- monoclinic hafnium(IV) oxide (#14), W_Hf–Ca_Hf complex, charge +1, spin 1/2, about C1 symmetry, nucleus: O with 3 Hf at 2.04 to 2.19 Å, 2.8 Å from the atom with the most spin: r2SCAN on HSE06 geometries (remark: this charge is never the stable one; in a test radical the isotropic part was over 25% off the all-electron value) ¹⁷O isotropic hyperfine coupling constant -10.3 MHz, ¹⁷O dipolar hyperfine coupling T (A∥ = a_iso + 2T) -9.23 MHz
- α-aluminum(III) oxide (#167), V_Al–Zn_Al complex, charge -2, spin 1, about C1 symmetry, nucleus: O with 4 Al at 1.85 to 2.08 Å, 2.29 Å from the atom with the most spin: DD-PBE0 on HSE06 geometries ¹⁷O isotropic hyperfine coupling constant -18.0 MHz, ¹⁷O dipolar hyperfine coupling T (A∥ = a_iso + 2T) -10.6 MHz, e²qQ/h for ¹⁷O 3.27 MHz, spin density integrated over the atom's Voronoi cell 0.119 electrons
- monoclinic zirconium(IV) oxide, Nb_Zr–N_O complex, charge -1, spin 1/2, on the O site with 4 Zr at a mean 2.21 Å, about C1 symmetry, nucleus: O with 3 Zr at 2.16 to 2.26 Å and 1 Nb at 2.20 Å, 2.2 Å from the atom with the most spin: DD-PBE0 on HSE06 geometries ¹⁷O isotropic hyperfine coupling constant -0.19 MHz, ¹⁷O dipolar hyperfine coupling T (A∥ = a_iso + 2T) -3.76 MHz, e²qQ/h for ¹⁷O -1.05 MHz, spin density integrated over the atom's Voronoi cell 0.036 electrons
- ordered Hf0.5Zr0.5O2 (#7), W_Hf–C_O complex, polar orthorhombic phase, Hf and Zr in alternate (001) planes, charge -1, spin 1/2, on the O site with 1 Hf and 2 Zr at a mean 2.11 Å, about C1 symmetry, nucleus: O with 1 Hf at 2.04 Å, 1 W at 2.09 Å and 1 Zr at 2.11 Å, 2.09 Å from the atom with the most spin: DD-PBE0 on HSE06 geometries ¹⁷O isotropic hyperfine coupling constant -1.57 MHz, ¹⁷O dipolar hyperfine coupling T (A∥ = a_iso + 2T) -5.23 MHz, e²qQ/h for ¹⁷O -2.37 MHz, spin density integrated over the atom's Voronoi cell 0.051 electrons
- β-gallium sesquioxide (#12), H_i–Fe_Ga complex, charge 0, spin 2, on the Ga site with 6 O at a mean 2.00 Å, about C1 symmetry, nucleus: O with 2 Ga at 1.81 to 1.82 Å and 1 Fe at 1.99 Å, 1.99 Å from the atom with the most spin: DD-PBE0 on HSE06 geometries ¹⁷O isotropic hyperfine coupling constant -12.3 MHz, ¹⁷O dipolar hyperfine coupling T (A∥ = a_iso + 2T) -1.06 MHz, e²qQ/h for ¹⁷O 5.95 MHz, spin density integrated over the atom's Voronoi cell 0.060 electrons
- argutite (germanium(IV) oxide), point defect Rh_Ge, charge +1, spin 1, about D2h symmetry, nucleus: O with 2 Ge at 1.90 to 1.91 Å and 1 Rh at 1.92 Å, 1.92 Å from the atom with the most spin, mean of 2 alike: HSE06 hybrid DFT ¹⁷O isotropic hyperfine coupling constant -3.20 MHz, ¹⁷O dipolar hyperfine coupling T (A∥ = a_iso + 2T) -7.51 MHz, e²qQ/h for ¹⁷O 7.19 MHz, quadrupolar asymmetry parameter η_Q 0.48, spin density integrated over the atom's Voronoi cell 0.104 electrons, net s-electron spin within the atom's projector augmented-wave sphere 0.001 electrons
- cubic Y2O3 (Ia-3), F on O's site next to F on O's site, charge -1, spin 1/2, about C1 symmetry, nucleus: O with 4 Y at 2.22 to 2.28 Å, 3.97 Å from the atom with the most spin: DD-PBE0 on HSE06 geometries ¹⁷O isotropic hyperfine coupling constant -14.8 MHz, ¹⁷O dipolar hyperfine coupling T (A∥ = a_iso + 2T) -3.57 MHz, spin density integrated over the atom's Voronoi cell 0.066 electrons
- ZrSiO4 (I41/amd), Y on Zr's site next to interstitial H, charge -1, spin 1/2, about C1 symmetry, nucleus: O with 1 Si at 1.61 Å and 2 Zr at 2.16 to 2.20 Å, 2.16 Å from the atom with the most spin: HSE06 hybrid DFT (remark: this charge is never the stable one) ¹⁷O isotropic hyperfine coupling constant 5.58 MHz, ¹⁷O dipolar hyperfine coupling T (A∥ = a_iso + 2T) -2.08 MHz, spin density integrated over the atom's Voronoi cell 0.041 electrons, net s-electron spin within the atom's projector augmented-wave sphere -0.001 electrons, p contribution to the site's PAW-sphere spin magnetisation 0.003 electrons
- rocksalt magnesium monoxide, point defect Sn_Mg, charge +1, spin 1/2, about Oh symmetry, nucleus: O with 5 Mg at 2.07 to 2.16 Å and 1 Sn at 2.18 Å, 2.18 Å from the atom with the most spin, mean of 6 alike: r2SCAN on HSE06 geometries (remark: this charge is never the stable one; in a test radical the isotropic part was over 25% off the all-electron value) ¹⁷O isotropic hyperfine coupling constant -120 MHz, ¹⁷O dipolar hyperfine coupling T (A∥ = a_iso + 2T) -13.9 MHz
- α-quartz silicon(IV) oxide, Sn_Si–S_O complex, charge -1, spin 1/2, about C1 symmetry, nucleus: O with 1 Si at 1.59 Å and 1 Sn at 2.01 Å, 2.01 Å from the atom with the most spin: r2SCAN on HSE06 geometries (remark: in a test radical the isotropic part was over 25% off the all-electron value) ¹⁷O isotropic hyperfine coupling constant -115 MHz, ¹⁷O dipolar hyperfine coupling T (A∥ = a_iso + 2T) -25.0 MHz